Crystal; Symmetry; Method; Bulk modulus [GPa]
Mg8ScZr7N16; P-42m; DFT-r2SCAN; 195
β-NaFeO2-type lithium thioindate; -; r2SCAN+rVV10; 42
cubic Cs3Ge13Si4; Fd-3m; DFT-r2SCAN; 43
monoclinic AsCaCdHO5; C2/c; DFT-r2SCAN; 81
Ca3Gd9Al13Si7O44N4; C2; DFT-r2SCAN; 180
monoclinic AgCuS4Sb2; C2/c; r2SCAN+D4; 31
triclinic Ca2HfO13Si3Y2; P-1; r2SCAN+rVV10; 134
tetragonal Cu2Se (copper(I) selenide); P4_32_12; DFT-r2SCAN; 85
rhombohedral Mn3N3OV; R3m; DFT-r2SCAN; 137
orthorhombic HfNO3Rb2Sc; Pmm2; r2SCAN+rVV10; 113
KV2O5; Pmmn; DFT-PBEsol; 44
Na2Mg2OS2; I4/mmm; r2SCAN+rVV10; 63